Task: estimate the r2SCANh result for monoclinic Si9O4N6 in P21.
Answer: calculated energy band gap 1.88 eV

Q: What does r2SCAN+rVV10 give for Na17Li3H2(CH3)2(CN2)8 in P1?
A: The calculated energy band gap is 4.17 eV.

Task: estimate the TASK result for monoclinic Ba3BiO5 in C2.
Answer: calculated energy band gap 0.55 eV

Task: estimate the evGW0 result for tetragonal ordered Ge0.6875Si0.3125O2 in P-4.
Answer: calculated energy band gap 8.43 eV

Q: What does r2SCAN+rVV10 give for orthorhombic C3F4 in Pbcn?
A: The calculated energy band gap is 5.48 eV.

Task: estimate the r2SCANh result for triclinic AgBi8Sc7(BO3)16 in P1.
Answer: calculated energy band gap 1.46 eV

Task: estimate the HSE06 result for TbIrSe3 in Pnma (remark: 4f levels left out).
Answer: calculated energy band gap 0.97 eV

Task: estimate the HSE06 result for orthorhombic PdF2 in Pbcn.
Answer: calculated energy band gap 3.41 eV